r2SCAN+rVV10 run on a-SiBCN containing 8 at.% H (Si₂₈B₂₄N₅₄C₈H₁₀ cell), reaction B-C + NH3 → B-NH2 + H-C of one molecule with one B-C bond, at one 1.62 Å bond picked as typical, with the attacked B bonded to 2 N and 1 C, and the leaving C to 3 B and 1 Si at angles of 104°, 113° and 133° to the bond, with the molecule beside it, before it reacts (remark: the glass is a bond-switching model; other bonds change too) finished: B–C distance for the scissile bond (attacked to departing atom) = 1.60 Å, d(B–N) between the attacked atom and the N from the molecule = 2.96 Å, internuclear distance r from the transferred H to the N of the attacking molecule = 1.02 Å, internuclear distance r from the migrating H to the leaving-group C = 3.62 Å